[transition-state theory on rev-vdW-DF2//r2SCAN+rVV10 (no better than guessing on published processes)] TiN(111) having a complete layer of O at the next N positions with H on one O in three, as against amorphous SiO2 with 4.1 OH/nm², initial uptake of bis(cyclopentadienyl)dimethylhafnium with no inhibitor, 10 Pa precursor partial pressure (remark: this method missed its lab check on sticking probabilities; first steps on ideal surfaces, not a film's selectivity; one patch of a glass that a learned potential made; the slab has a lower form; this approach missed its lab check on selectivity; uptake on oxidised TiN may be too high): log₁₀ of the uptake selectivity ratio, oxidized TiN over SiO2, at 150 °C = -3.9, log₁₀ of the uptake selectivity ratio, oxidized TiN over SiO2, at 250 °C = -4.1, log₁₀ of the uptake selectivity ratio, oxidized TiN over SiO2, at 350 °C = -3.9